| crystal | system | functional | remark | result |
|---|---|---|---|---|
| (001)-oriented monoclinic HfO$_{2}$ between (001)-oriented Ti$_{3}$AlC electrodes | Hf atom (bonded to 5 O at 1.97 to 2.30 Å and 1 B at 2.58 Å; bonded to the added B; 2.6 Å into the monoclinic HfO2(001) from the electrode's outer plane) at interstitial B (0.6 Å outside the electrode's outer plane) in a stack | r2SCAN ΔSCF | atoms' shifts narrowly missed their lab check; one small model of the interface; the stack's own moments are left out; without the defect, a final state screened by an electron from the metal, up to 1 eV under the poorly screened one; a final state screened by an electron from the metal, up to 1 eV under the poorly screened one; the frozen core made Hf's shifts 21% too large in test molecules | E$_{B}$(Hf 4f, with defect) − E$_{B}$(Hf 4f, same atom without defect) 0.16 eV |
| an α-In2Se3-type monolayer of Ga2SeTe2 (Se-Ga-Te-Ga-Te from the bottom) | the polar form is the one with its fourfold metal below, in a form with sixfold metals and the middle anion centred (AbCaB), on the polar form's lattice | r2SCAN | not checked against measurements; rough, as the gap is nearly or fully closed; the gap closes away from the polar form, so it's sensitive to the k-mesh; the polar form is unstable | ΔE relative to the polar phase 368.42 meV per 5-atom cell |